Calculated properties

## amorphous InGaZnO₄ with a low mass density of 4.75 g cm⁻³, Ga atom (bonded to 4 O at 1.81 to 1.91 Å), non-defective cell, melt-quench realization 3
LAK on r²SCAN geometries results
remark: such values missed their lab check; a learned potential made the glass
quadrupole coupling C_Q of ⁷¹Ga: 23.8 MHz

## amorphous form of Ga₂O₃, Ga atom (bonded to 4 O; 3.82 Å from the defect) at an O vacancy holding one H (charge +1; as H on metal; the missing O was bonded to 4 Ga; nearest metals Ga at 1.8 Å, Ga at 2.1 Å, Ga at 2.2 Å, Ga at 2.3 Å and Ga at 3.4 Å)
r²SCAN results
remark: such values missed their lab check; a learned potential made the glass
quadrupole coupling C_Q of ⁷¹Ga: 23.8 MHz
field-gradient asymmetry η: 0.76

## amorphous In-Ga oxide (In:Ga = 1:2), Ga atom (bonded to 5 O; 3.31 Å from the defect) at an O vacancy holding one H (charge +1; as H on metal; the missing O was bonded to 1 In and 3 Ga; nearest metals Ga at 2.1 Å, Ga at 2.1 Å, In at 2.2 Å, Ga at 2.4 Å and Ga at 3.2 Å)
HSE06 on r²SCAN geometries results
remark: such values missed their lab check; a learned potential made the glass; the sign means little, as η is near 1
quadrupole coupling C_Q of ⁷¹Ga: 15.8 MHz

## amorphous In-Ga-Zn oxide (In:Ga:Zn = 4:1:1), Ga atom (bonded to 4 O at 1.82 to 1.90 Å), defect-free, quenched sample 3
HSE06 on r²SCAN geometries results
remark: such values missed their lab check; a learned potential made the glass
quadrupole coupling C_Q of ⁷¹Ga: 16.9 MHz